Computed values

We ran MACE-MPA-0 (machine-learned potential) on TaO2 (tantalum(IV) oxide) (#88) (sheared by +3% between the [110] and [001] axes) and found that its energy relative to the unstrained cell is 2.987 meV/atom and its shear stress is 2.662 GPa.

When HfNbCoSi2 (C2/m) (-3% biaxial strain in the (010) plane) is calculated with HSE06, the density of states within about 0.2 eV of the Fermi level is 0.351 states/eV per atom, the energy relative to the unstrained cell is 29.85 meV/atom and the mean in-plane stress, positive in tension is -11.39 GPa.